Simulation summary

Formula, Case, Method, Remark, O K-edge XAS peak cross-section (1st of 3 peaks) [Mb], O K-edge absorption cross section at the 2nd of 3 peaks [Mb], O K-edge XANES intensity at the top of peak 3 of 3 (as a cross section) [Mb]
amorphous In2O3, "O atom (neighbours In at 2.04 Å (which has 5 O), In at 2.05 Å (5 O), In at 2.14 Å (5 O)), defect-free, quenched sample 2, 1 eV broadening, energy scale calibrated to ZnO's measured peak", r2SCAN with half a core hole, not checked against measurements; a learned potential made the glass, 1.09, 0.96, 0.71